When Ba2SrTi3O9 (space group Amm2) (+1.6% biaxial strain in the (001) plane) is calculated with PET-OMAD-S (machine-learned potential), the average volume per atom is 12.7 Å³ per atom.

We ran PBE on Ag3Cu9Sn4 (space group Pm) (+1.5% uniaxial strain along [001]) and found that its tension-positive uniaxial stress is 1.026 GPa.